{"compound": "InAgRb2Br6", "space_group": "Fm-3m", "method": "PET-OMAD-S (machine-learned potential)", "Hill shear modulus [GPa]": 10.44, "VRH Young's modulus [GPa]": 27.78, "second-order elastic constant C11 [GPa]": 47.68, "second-order elastic constant C12 [GPa]": 17.14, "second-order elastic constant C44 [GPa]": 8.06, "VRH Poisson's ratio": 0.331}